Calculated properties

Zr(0001)/bixbyite-structured Sc<sub>2</sub>O<sub>3</sub>(110) was studied in r2SCAN+rVV10 with HSE06 band edges, where its Schottky barrier Φ<sub>n</sub> equals 1.13 eV.
Within r2SCAN with hybrid band edges, amorphous Ga0.6In0.4O1.5 on GaN (remark: a learned potential made the glass; this method failed a lab check: barrier for electrons) is found to have a conduction band offset ΔE<sub>c</sub> (positive if lower in GaN) of -0.774 eV.
Within r2SCAN+rVV10 with HSE06 band edges, P-6m2 WC(10-10)/Pm-3m TlCl(110) (remark: this method failed a lab check: a barrier's change between two metals on one substrate) is found to have a Schottky barrier Φ<sub>n</sub> of 1.56 eV and a Schottky barrier Φ<sub>p</sub> of 0.71 eV.
Pm-3m ThTe(110) on F-43m BN(110) was studied in r2SCAN+rVV10 (remark: this method failed a lab check: work of separation), where its work of separation W<sub>sep</sub> equals 1.32 J/m2.
Within r2SCAN+rVV10, the Pm-3m FeNi<sub>3</sub>(111)/P6<sub>3</sub>/mmc Al<sub>5</sub>C<sub>3</sub>N(0001) interface is found to have a shortest distance across the interface of 2.19 Å and an interface dipole of 1.87 eV.
the Fd-3m Ge(110)/I-42d MgSiAs<sub>2</sub>(110) heterojunction, lattice match 3 was studied in hybrid DFT (HSE06) (remark: this method missed its lab check), where its valence band offset ΔE<sub>v</sub> (positive if lower in MgSiAs<sub>2</sub>) equals 1.04 eV and its conduction band offset ΔE<sub>c</sub> (positive if lower in MgSiAs<sub>2</sub>) equals 0.00 eV.
Within r2SCAN+rVV10, the I4<sub>1</sub>/amd Sn(101)/Fd-3m LaNi<sub>2</sub>(110) interface is found to have a work of separation W<sub>sep</sub> of 2.39 J/m2, a shortest distance across the interface of 2.52 Å and a work function difference (Sn minus LaNi<sub>2</sub>) of 1.71 eV.
P63/mmc Nb4AlC3(0001) on I4/mmm WSi2(001) was studied in r2SCAN+rVV10, where its work of separation W<sub>sep</sub> equals 4.50 J/m2, its shortest distance across the interface equals 2.43 Å and its work function difference (Nb<sub>4</sub>AlC<sub>3</sub> minus WSi<sub>2</sub>) equals -0.03 eV.
Rh(111)/zircon-structured HfSiO<sub>4</sub>(100) was studied in r2SCAN+rVV10, where its interface distance d<sub>int</sub> equals 2.03 Å.
P63/mcm Zr5Ge3(0001) on P63/mmc WS2(0001) was studied in r2SCAN+rVV10, where its shortest distance across the interface equals 2.66 Å and its interface dipole equals -1.30 eV.
Within r2SCAN+rVV10, the Pm-3m Ba<sub>3</sub>SnO(110)/F-43m CdSe(110) interface (remark: this method failed a lab check: work of separation) is found to have a work of separation W<sub>sep</sub> of 1.22 J/m2.
the interface between P<sub>0.8</sub>Ta<sub>0.2</sub>O<sub>2.5</sub> and 4H-SiC was studied in DFT (r2SCAN) (remark: a learned potential made the glass), where its insulator density equals 2.806 g/cc and its electronic dielectric constant of the gate insulator equals 2.227.
Within r2SCAN+rVV10 with HSE06 band edges, the R-3m NaLuS<sub>2</sub>(10-14)/R-3m CaCN<sub>2</sub>(01-12) heterojunction is found to have a valence band offset ΔE<sub>v</sub> (positive if lower in CaCN<sub>2</sub>) of 0.37 eV and a conduction band offset ΔE<sub>c</sub> (positive if lower in CaCN<sub>2</sub>) of -1.24 eV.
NiSi(001) film on Si(001) substrate, W on the Ni site at the interface (at a coverage of 0.56 × 10¹⁴ atoms cm⁻²) was studied in DFT (r2SCAN) (remark: the contact is strongly strained; an idealized interface; this method failed its lab check), where its impurity segregation energy (interface minus bulk NiSi) equals -1.42 eV.
the F-43m CuCl(110)/F-43m SiGe(110) heterojunction was studied in r2SCAN+rVV10 (remark: this method missed its lab check), where its valence band offset ΔE<sub>v</sub> (positive if lower in SiGe) equals -1.39 eV and its conduction band offset ΔE<sub>c</sub> (positive if lower in SiGe) equals -1.18 eV.
the F-43m CuBr(110)/F-43m SiGe(110) heterojunction was studied in hybrid DFT (HSE06) (remark: not checked against measurements), where its valence band offset ΔE<sub>v</sub> (positive if lower in SiGe) equals -0.59 eV and its conduction band offset ΔE<sub>c</sub> (positive if lower in SiGe) equals 0.57 eV.